{"compound": "Mg3Ir2CuIn3", "space_group": "P-62m", "system": "(10-10) surface, 19.8 Å film", "method": "TM", "E_vac − E_F [eV]": 4.2}
{"compound": "La5As2P2Sb", "space_group": "C2/m", "method": "PBEsol", "formation enthalpy [eV/atom]": -1.5}
{"compound": "Co2Cu2Ni", "space_group": "C2/m", "method": "PBEsol", "electronic density of states near the Fermi level (within about 0.4 eV) [states/eV per atom]": 0.989, "spin polarization around the Fermi energy [%]": -63.22, "Voigt–Reuss–Hill shear modulus [GPa]": 87.64, "E_Hill [GPa]": 229.9, "ω_max(Γ) of the simulation cell [cm-1]": 278.0, "maximum site-projected spin moment [μB]": 1.660}
{"compound": "Au1 Ca1 La1 Zn1", "space_group": "F-43m", "system": "(1 1 0) facet, 10.3 Å thick layer", "method": "r2SCAN", "E_vac − E_F [eV]": 3.0}
{"compound": "In1 Sr4 Zn1", "space_group": "P4/mmm", "system": "B(i)^{0}, 24-atom supercell", "method": "r2SCAN", "largest displacement of a host atom [Å]": 0.420}
{"compound": "β-mercury sulfide", "system": "Sb(S), 1 out of 16", "method": "PET-OMat-S (machine-learned potential)", "energy of substitution [eV]": 1.2}
{"compound": "TiTaSn4", "space_group": "I4/mcm", "system": "Hf substituting for Ti, 1 in 4", "method": "PBEsol", "energy of substitution [eV]": 0.1}
{"compound": "C1 Hf2 Mg1", "space_group": "R-3m", "method": "PBEsol", "lowest optical phonon frequency at Γ (imaginary shown as negative) [cm-1]": 124.6}
{"compound": "platinum digermanide (PtGe2)", "space_group": "Fm-3m", "method": "BLYP", "remark": "doubtful: it includes the strain energy of another functional's geometry", "formation enthalpy [eV/atom]": -0.2}
{"compound": "CdBe2HgTe4", "space_group": "I-42m", "method": "vdW-DF2", "K_0 [GPa]": 38}
{"compound": "Nb1 S3 Se1 W1", "space_group": "P1", "method": "HSE06+D3(BJ)", "calculated bandgap energy [eV]": 0.0}
{"compound": "C5 Ge2 Si5 Sn2", "space_group": "R3m", "method": "PBEsol", "electronic density of states near the Fermi level (within about 0.4 eV) [states/eV per atom]": 0.145}
{"compound": "F6 Ga1 In1 Sn1", "space_group": "P3", "method": "LDA", "remark": "doubtful: it includes the strain energy of another functional's geometry", "formation enthalpy [eV/atom]": -2.6}
{"compound": "Na3Ba3AsSb2", "system": "(10-10) film, about 7 Å thick (on the ordered crystal's own axes), with Ca for the outermost Ba", "method": "HSE12", "electron affinity [eV]": 3.2}
{"compound": "TaNb2W3", "space_group": "P4/mmm", "method": "r2SCAN", "formation enthalpy [eV/atom]": -0.1}
{"compound": "Cd1 O4 Si1 Zn1", "space_group": "Cm", "system": "Au(Zn) (3-fold site), 1 out of 4", "method": "r²SCAN+D3(BJ)-ATM", "total spin magnetic moment of the cell [μB]": 1, "maximum site-projected spin moment [μB]": 0.372}